M08-HX run on InScTe3 in Cmc21, under uniaxial strain of -3% in the [100] direction finished: calculated smallest direct gap = 3.674 eV
LAK run on InGeO3 in P-31m finished: volume = 15.0 Å³/atom